Q: What does r²SCAN give for triclinic Sr3Ru3O13 [P-1]?
A: The atomic volume is 14.0 Å3/atom.

Task: estimate the r²SCAN result for a (10-17)-oriented rhombohedral AgCdBr3 surface [R-3] (remark: perhaps lowered by a distortion).
Answer: surface energy σ 0.09 J/m^2

Task: estimate the r²SCAN+U result for the (100) surface of TiO2 [C2/m] (on: cation).
Answer: adsorption energy of H2O at a cation site -0.79 eV, adsorption energy of NH3 at a cation site -1.03 eV and cation-site adsorption energy of H2O relative to that of NH3 0.25 eV

Task: estimate the r²SCAN result for a (02-21)-oriented rhombohedral Au4Ti3O8 surface [R-3m] (remark: may be polar).
Answer: surface energy σ 0.95 J/m^2

Q: What does r²SCAN give for orthorhombic CsKAl6O4N4 [C222]?
A: The bulk modulus B0 is 124 GPa.

Q: What does r²SCAN+rVV10, averaged at 300 K give for Ge5O(AsO4)6 [P-31c]?
A: The mean hole effective mass mh* is 7.68 m0.

Q: What does optB86b-vdW give for tetragonal TaMoTe [P4/nmm]?
A: The ρ is 10.84 g/cm³, the decomposition energy (negative if stable) is 180 meV atom⁻¹ and the DOS(EF) is 0.54 per eV per atom.

Task: estimate the r²SCAN result for ThMg2Ni9 [R-3m].
Answer: maximum local moment m_max 0.38 Bohr magnetons, magnetisation μ0M 0.19 T, modulus of the electron spin polarization P(EF) 53 % and energy gain of the FM state over the most stable alternative spin configuration 12 meV per magnetic atom

Task: estimate the r²SCAN result for tetragonal barium cyanamide.
Answer: magnetic moment 0.00 μB/atom

Q: What does r²SCAN give for a (101)-oriented monoclinic HfTi3C3N surface [Pm] (remark: on the HfTi3C2N2 side of (101), N next to Hf, H to C)?
A: The r2SCAN dissociative adsorption energy of NH3 (adjacent fragments) is -0.82 eV.

Q: What does HSE06 give for monoclinic Mg2Cd3ZnO6 [C2/m]?
A: The calculated bandgap energy is 2.28 eV.

Q: What does r²SCAN+rVV10 give for monoclinic ZrNb2S7 [P21/m]?
A: The calculated bandgap energy is 0.00 eV.

Task: estimate the HSE06 result for rhombohedral InPa3O8 [R-3m].
Answer: calculated bandgap energy 1.38 eV

Q: What does r²SCAN give for monoclinic Sm9Fe8Ge12O48 [C2] (remark: 4f levels left out)?
A: The calculated bandgap energy is 0.00 eV.

Task: estimate the r²SCAN result for a (01-1)-oriented triclinic KHg4Ga5Se6S6 surface [P1].
Answer: surface energy σ 0.37 J/m^2

Task: estimate the r²SCAN+rVV10 result for IrPt4Cu9Ga2 [Cmmm].
Answer: atomic volume 12.9 Å3/atom

Q: What does r²SCAN give for the (100) surface of Pd5IrTe4 [C2] (remark: on (100), S next to Pd, H to Ir and Pd)?
A: The energy barrier for dissociating gaseous H2S on the surface (r²SCAN) is 0.23 eV, the DFT-r2SCAN reaction barrier for H2S dissociation from the adsorbed molecular precursor is 0.70 eV, the r2SCAN transition-state energy for H2S dissociation is 0.23 eV and the r2SCAN dissociative adsorption energy of H2S (adjacent fragments) is -0.01 eV.

Task: estimate the r²SCAN+rVV10 result for a (110)-oriented tetragonal CaSnTe2 surface [P4/mmm].
Answer: surface energy σ 0.41 J/m^2

Q: What does r²SCAN+rVV10 give for monoclinic Bi3SbS6 [Pm]?
A: The bulk modulus B0 is 35 GPa.

Task: estimate the r²SCAN result for Ba2IrSi3 [P6/mmm].
Answer: magnetic moment 0.00 μB/atom

Q: What does GGA-PBEsol give for monoclinic InGa2AlO6 [C2/m]?
A: The shear modulus of elasticity is 64 GPa and the modulus of elasticity is 166 GPa.

Q: What does r²SCAN give for cubic Hf3Re3N [Fd-3m]?
A: The ρ is 16.47 g/cm³, the decomposition energy (negative if stable) is -1 meV atom⁻¹, the cohesive energy (E_coh) is 7.50 eV/atom and the DOS(EF) is 0.40 per eV per atom.

Q: What does G0W0 with spin-orbit coupling give for orthorhombic LiCdTeCl [I212121]?
A: The calculated bandgap energy is 3.58 eV.

Q: What does HSE06 give for monoclinic HgOS [P21]?
A: The calculated Eg (direct) is 1.98 eV.

Q: What does r²SCAN give for K3Yb(OH)6 [C2/c] (remark: the magnetic order is undecided)?
A: The magnetic moment is 0.06 μB/atom.

Q: What does r²SCAN give for hexagonal Al5C3N [P63mc]?
A: The bulk modulus B0 is 176 GPa.

Q: What does r²SCAN for the defects, against the other code's G0W0 band edges give for rhombohedral GeSi9 [R3m]?
A: The p-type Fermi-level pinning energy relative to the G₀W₀ valence band maximum is -1.00 eV and the n-type pinning energy below the G0W0 conduction band minimum is -1.72 eV.

Task: estimate the PBE0 result for rhombohedral NiAl2GeO6 [R3] (remark: the magnetic order is undecided).
Answer: magnetic moment 0.00 μB/atom

Experimentally, B6O (R-3m) has a density of 2.601 g/cm³.
Q: What does r²SCAN give for α-boron suboxide?
A: The ρ is 2.62 g/cm³ and the decomposition energy (negative if stable) is -42 meV atom⁻¹.

Experiment gives Bi12TiO20 (I23) a band gap of 3.1 eV (sillenite, single crystal).
Q: What does r²SCAN give for sillenite Bi12TiO20?
A: The calculated bandgap energy is 2.86 eV.

Task: estimate the r²SCAN+rVV10 result for trigonal YPdTe2 [P-3m1].
Answer: magnetic moment 0.00 μB/atom

Task: estimate the r²SCAN result for monoclinic Mn4CoSb4 [C2/m].
Answer: atomic volume 19.8 Å3/atom